Simulation summary

compound, space group, case, theory, remark, energy of formation [eV/atom]
Hf2TaS5Te, #156, -, MACE-MPA-0 (machine-learned potential), doubtful: it includes the strain energy of another functional's geometry, -1.22
GaAl3BAs5, R3m, R3m order with 21% unlike pairs, PBEsol, -, -0.19
K2Sb2TeSe3, P1, -, r²SCAN, -, -0.76
BaAuBi, #194, -, HSE06, -, -0.91
Ir2AgRu4, #44, -, SevenNet-0 (machine-learned potential), doubtful: it relaxed to a cell whose proportions differ from the given one's by over 8%, 0.18
MnFe2Al3, #123, -, HSE06, doubtful: it relaxed to a cell whose proportions differ from the given one's by over 8%, -0.15
Mg2NiO4, Cmmm, -, RPA@r2SCAN, -, -2.13
Li2TeS4, #121, -, optPBE-vdW, -, -0.52
SnPd4In, #65, -, vdW-DF-cx, doubtful: it includes the strain energy of another functional's geometry, -0.42
Cd2Y4Au4ZnAgIn6, #44, -, HSE06, -, -0.54
ordered AgAl0.5Ga0.5S0.5Se1.5, #1, -, r²SCAN, -, -0.67
Rb2AgBiF6, #225, -, SCAN+rVV10, -, -2.41